Simulation summary

tetragonal Al$_{2}$InGaSb$_{4}$ [P$\bar{4}$2m, tetragonal] | DFT (PBE) (remark: doubtful: it includes the strain energy of another functional's geometry) | energy of mixing from Al3InSb4 and InGa3Sb4 in the P-43m structure: 1.809 meV/atom